Q: What does dielectric-dependent r2SCAN hybrid on r2SCAN geometries give for Se on Si's site at the 30° Shockley partial in Si (Fd3̄m) (Burgers vector 1/6⟨112⟩, line along ⟨110⟩, glide plane (111), core structure: glide set, with its core atoms paired along the line, one defect per 15.4 Å of line) (remark: the same calculation in r2SCAN missed its lab check)?
A: The defect–dislocation binding energy at midgap E_F, q = 0 at the core and q = +1 in the bulk, positive for attraction is 0.78 eV.

Task: estimate the dielectric-dependent r2SCAN hybrid on r2SCAN geometries result for Ta on Si's site at the C core of the 90° Shockley partial in SiC (F4̄3m) (Burgers vector 1/6⟨112⟩, line along ⟨110⟩, glide plane (111), core structure: glide set, with the double-period reconstruction, one defect per 12.3 Å of line) (remark: the same calculation in r2SCAN missed its lab check in Si).
Answer: binding energy to the dislocation in charge state +1 (positive = attractive) 0.98 eV